Calculated properties

When stannite-type ZnCu<sub>2</sub>SiTe<sub>4</sub> (under an applied pressure of 1.5 GPa) is calculated with GGA-PBEsol, the calculated minimum direct band gap is 0.330 eV. When ZnCu2SiTe4 (tetragonal, I-42m) at ambient pressure is measured, the band gap is 1.47 eV.